Computed values

Fr2VI5 in Fmm2 was studied in HSE06 hybrid DFT, where its theoretical lowest direct bandgap equals 2.00 eV and its theoretical Eg^SOC equals 1.88 eV.